Calculated properties

1. O-substituted AlP (F-43m, 3.12% O occupancy on the P site, 7.6×10²⁰ cm⁻³), ordered neutral dopants, r2SCAN lattice parameters of the pristine host, site symmetry 3m, spin-orbit coupling neglected: LAK on r2SCAN geometries (remark: not checked against measurements) supercell magnetic moment per dopant atom 1 μ_B, atom-resolved magnetic moment M(O) 0.07 μ_B, local magnetic moment on the neighbors of O 0.19 μ_B
2. Re-doped In2O3 (Ia-3, 9.5×10²⁰ cm⁻³, 3.12% of In sites substituted), dopants: neutral and periodic, site neighbors: 6 O, lattice: undoped r2SCAN, site symmetry: -3, SOC: off: HSE06 on r2SCAN geometries (remark: not checked against measurements; unreliable, as the coarse k-mesh may polarize the carriers falsely) supercell magnetic moment per dopant atom 3.27 μ_B, atom-resolved magnetic moment M(Re) 2.42 μ_B, local magnetic moment on the neighbors of Re 0.13 μ_B